Q: What does DFT-r2SCAN give for TcAg2Zn [No. 10]?
A: The density ρ is 10.08 g/cm^3, the ΔE vs. competing phases is 40 meV per atom, the atomization energy per atom is 3.38 eV per atom and the DOS at E_F is 0.35 per eV per atom.

Q: What does DFT-r2SCAN give for LaSc2N3 [P1]?
A: The heat of formation is -1.87 eV per atom.

Q: What does DFT-r2SCAN give for the (0001) surface of RbK5Si6B18 [P3m1] (remark: may be polar)?
A: The surface energy is 0.70 J/m^2.

Q: What does DFT-r2SCAN give for Mn6CuGaN2 [No. 38]?
A: The energy of antiparallel relative to parallel spins with identical cell and atomic positions is -99.6 meV per magnetic atom, the change in ferromagnetic stabilization energy per 1% increase in volume is -4.19 meV per magnetic atom, the ferromagnetic moment size normalised to that in the antiparallel configuration is 0.97 and the volume change on going from antiparallel to parallel spin order is -3.46 %.

Task: estimate the r2SCAN+rVV10 result for Mn2SiTe4 [No. 62].
Answer: modulus of elasticity in shear 21 GPa and Young's modulus 54 GPa

Task: estimate the DFT-r2SCAN result for Pt2Ru3O7 [No. 36].
Answer: site magnetic moment (max.) 0.78 μB, spontaneous magnetization 0.00 T, magnitude of the spin polarization at the Fermi level 0.00 % and energy of the lowest non-ferromagnetic order relative to the ferromagnetic state -12 meV per magnetic atom

Task: estimate the DFT-r2SCAN result for Nb5N2 [No. 2].
Answer: atomic volume 14.2 Å^3/atom

Q: What does r2SCAN+U give for Mn2IF3 [No. 5]?
A: The site magnetic moment (max.) is 4.03 μB, the spontaneous magnetization is 0.00 T and the energy of the lowest non-ferromagnetic order relative to the ferromagnetic state is -27 meV per magnetic atom.

Q: What does r2SCAN+U give for La3Mn2Os3O14 [No. 5]?
A: The calculated minimum direct band gap is 0.47 eV.

Q: What does r2SCAN+rVV10 give for Pb3S [No. 12]?
A: The density ρ is 9.51 g/cm^3, the ΔE vs. competing phases is 31 meV per atom, the atomization energy per atom is 3.40 eV per atom and the DOS at E_F is 0.26 per eV per atom.

Q: What does r2SCAN+rVV10 give for SnGeO [Cmcm]?
A: The atomic volume is 18.7 Å^3/atom.

Task: estimate the DFT-r2SCAN result for the (151) surface plane of Li5MgNi2ScIrO10 [No. 5] (remark: may be polar).
Answer: surface energy 1.02 J/m^2